DFT results

- CdZn6Te7 (R3m): Stillinger-Weber (force field) C44 17.69 GPa, ν (Hill average) 0.323, v_L (polycrystal) 3.686 km s⁻¹, polycrystalline transverse sound velocity 1.886 km s⁻¹, Θ_D (elastic) 204.4 K
- Mn3CdTe4 (#215): DFT (r2SCAN) (remark: not the ground state) atomic volume 33.0 Å³/atom
- monoclinic Ag2CO3, under an applied pressure of 8 GPa: DFT-PBEsol bulk elastic modulus 117 GPa
- Ag2P (#225): hybrid DFT (HSE06) near-Fermi-level density of states (DOS, window half-width ≈ 0.4 eV) 0.383 states/eV per atom, maximum zone-centre vibrational frequency of the computational cell 241.4 cm-1
- VMnAl2 (#216): DFT-PBEsol (remark: without LO-TO splitting) maximum zone-center phonon frequency (no LO-TO splitting) 424 cm-1
- SrCl2 (#62): DFT (r2SCAN) formation energy per atom -2.84 eV/atom; vs expt.: SrCl2 (Fm-3m): formation enthalpy -829 kJ/mol, or -2.86 eV/atom (298 K)
- Cd2Hg2ZnS5 (#119): DFT (r2SCAN) atomic volume 24.4 Å³/atom
- ordered Cd0.75Zn0.25S (#115): DFT (r2SCAN) atomic volume 23.8 Å³/atom
- HfAsN (#129): TM near-Fermi-level density of states (DOS, window half-width ≈ 0.2 eV) 0.094 states/eV per atom
- NaBVO4 (#82): TPSS largest on-site spin moment 0.915 μ_B
- Ta2Co (#140): EAM (force field) (remark: without LO-TO splitting) maximum zone-center phonon frequency (no LO-TO splitting) 304 cm-1
- ordered BaAs0.25P2.75 (#1): PET-MAD-S 1.6 (machine-learned potential) polycrystalline transverse sound velocity 2.339 km s⁻¹, Θ_D (elastic) 262.8 K
- ScNbO4 (#30): DFT-PBEsol low-frequency dielectric constant 27.3
- Ba2Zn4AlGaCd2 (#38): hybrid DFT (HSE06) theoretical bandgap energy 0.00 eV
- BeO (#223), under an applied pressure of 10 GPa: Tersoff (force field) (remark: without LO-TO splitting) maximum zone-center phonon frequency (no LO-TO splitting) 1261 cm-1; vs expt.: BeO (bromellite, P63mc) at ambient pressure: highest zone-centre phonon 1097 cm⁻¹ (Raman)
- SrVO2 (#166): hybrid DFT (HSE06) (remark: not the ground state) softest optical mode frequency at q = 0 (negative if unstable) 157.7 cm-1